Calculated properties

## Ruddlesden-Popper form of Sr$_3$Ti$_2$O$_7$, zero applied stress
r2SCAN+rVV10 results
remark: not checked against measurements
energy relative to 2 perovskite SrTiO3 + 1 rock-salt SrO: -234.1 meV per formula unit